Calculated properties

- tetragonal BeZnSi2As4 [I-4]: r²SCAN dE_g/dP -21.3 meV/GPa, calculated dE_g/d ln V 1.71 eV, calculated a_V (lowest direct gap) 1.86 eV, inverse volume compressibility 80.2 GPa
- orthorhombic ZnBeSe2 [Pmn2_1]: r²SCAN dE_g/dP 64.6 meV/GPa, calculated dE_g/d ln V -4.59 eV, calculated a_V (lowest direct gap) -4.59 eV, inverse volume compressibility 71.1 GPa